BaSrAsI [P63mc] was studied in r²SCAN, where its net magnetic moment μ equals 0.00 μ_B/atom. Ir4Sn7Sb6 [R-3] was studied in PBE, where its net magnetic moment μ equals 0.00 μ_B/atom. Li$_{4}$FeO$_{5}$ [P$\bar{1}$, #2] was studied in r²SCAN+U, where its net magnetic moment μ equals 0.00 μ_B/atom. Cs$_{3}$Cd$_{2}$ZnAs$_{3}$ [P$\bar{6}$2m, #189] was studied in HSEsol, where its net magnetic moment μ equals 0.00 μ_B/atom. Ti$_{2}$InN MAX phase was studied in PBE, where its net magnetic moment μ equals 0.00 μ_B/atom. Within r²SCAN, La$_{2}$Pd$_{3}$Zn$_{14}$ [R$\bar{3}$m, #166] is found to have a net magnetic moment μ of 0.00 μ_B/atom. Within PBE, PrCrGe$_{3}$ [P6$_{3}$/mmc, #194] (remark: 4f moments left out) is found to have a net magnetic moment μ of 0.28 μ_B/atom. Within r²SCAN+rVV10, Na$_{2}$PdBr$_{6}$ [P$\bar{3}$1m, #162] is found to have a net magnetic moment μ of 0.00 μ_B/atom. In the lab, Mn0.5Cr0.5O2 (alloy, orthorhombically distorted rutile, CaCl2 type, Pnnm) shows a saturation moment per atom of 0.107 μB. Within PBE+U, MnCrO$_{4}$ (manganese(II) chromate) [P2$_{1}$/c, #14] is found to have a net magnetic moment μ of 0.83 μ_B/atom. LiCa6Al [I4/mmm] was studied in r²SCAN, where its net magnetic moment μ equals 0.00 μ_B/atom. Within r²SCAN+rVV10, natroxalate (sodium ethanedioate) is found to have a net magnetic moment μ of 0.00 μ_B/atom. Within r²SCAN+U, CoVO$_{4}$ [I$\bar{4}$, #82] is found to have a net magnetic moment μ of 0.00 μ_B/atom. Within PBE, CaFe$_{4}$B$_{4}$ [P4$_{2}$/n, #86] is found to have a net magnetic moment μ of 0.00 μ_B/atom. Ni$_{2}$PtAl$_{3}$ [P4/mmm, #123] was studied in r²SCAN, where its net magnetic moment μ equals 0.00 μ_B/atom. Within r²SCAN, CdFeF$_{4}$ [I4$_{1}$/amd, #141] is found to have a net magnetic moment μ of 0.00 μ_B/atom. Within r²SCAN, LiMgAlF6 [P321] is found to have a net magnetic moment μ of 0.00 μ_B/atom.